Compound, Symmetry, Case, Functional, Remark, Largest on-site spin moment [μ_B], observed
FrCuCl3, "C2/c, No. 15", -, PBEsol, -, 0.509, -
CsMnO6At, P312, -, PBEsol, "doubtful: the moment doesn't fit the electron count, so bands are partly filled on this k-mesh", 2.418, -
NiMoF6, "R-3, No. 148", "neutral copper at an interstitial site (Cu_i), periodic cell with 32 atoms", r²SCAN+rVV10, doubtful: the result may have an error that comes from the set-up or the analysis, 1.729, -
cubic double perovskite strontium aluminum niobate, -, "zinc dopant on an aluminum site (Zn_Al), 1 out of 4", AM05, -, 0.139, -
CsZnAs, "P-6m2, No. 187", "neutral zinc vacancy (V_Zn), periodic cell with 36 atoms", RS-DDH, -, 0.180, -
Ni2PtF8, -, "(001) film, about 8 Å thick (on the ordered crystal's own axes), with Cl for the outermost F", HSE06, -, 1.774, -
LiFeO3, "P1, No. 1", -, r²SCAN, not the ground state, 2.346, -
KMnCl3, P-1, -, PBEsol, -, 4.145, "KMnCl3 (β, Pnma): ordered moment = 3.78 μB (for Mn, spiral magnetic structure)"
CsFeGaF6, "P312, No. 149", "(11-20)-oriented surface, t_film = 8.1 Å", PBEsol, -, 3.477, -
Sc12TiCu13O26, "R-3, No. 148", -, PBEsol, -, 0.588, -
CuZn2P2O8, "P-1, No. 2", "(001)-oriented surface, t_film = 6.1 Å", r²SCAN+D3(BJ), -, 0.686, -
Ba2V3O9, P21, -, r²SCAN, -, 0.769, -
KU2Se6, Immm, -, HISS, -, 1.921, -
manganese gallate, "I-4, No. 82", -, PBEsol, -, 4.090, "MnGa2O4 (spinel, Fd-3m): ordered moment = 3.6 μB (for Mn, Mn2+ on tetrahedral A sites, neutron diffraction)"
scheelite cerium niobate, -, "(001)-oriented surface, t_film = 5.6 Å", r²SCAN, -, 0.951, -
Na2UF6, P-3, -, PBEsol, doubtful, 1.650, -
europium orthoniobate, "C2/c, No. 15", -, HISS, -, 5.953, -
Ba2CuAgNi2F12, "C2, No. 5", -, MS0, -, 1.685, -
CoCuF6, "C2/m, No. 12", -, vdW-DF-cx, doubtful, 2.686, -
Ca2Cr3O8, "C2/m, No. 12", -, HSE06, -, 1.832, -
Mn2As2O7, C2/m, -, HSE06, not the ground state; doubtful: the result may have an error that comes from the set-up or the analysis, 4.444, -
copper(II) tantalate, "P-1, No. 2", "(100)-oriented surface, t_film = 10.9 Å", r²SCAN+rVV10, not the ground state, 0.702, -
rhombohedral neodymium oxyfluoride, -, -, r²SCAN, -, 2.673, -
perovskite InCrO3, -, "(001)-oriented surface, t_film = 5.2 Å", LDA+U, not the ground state, 2.826, -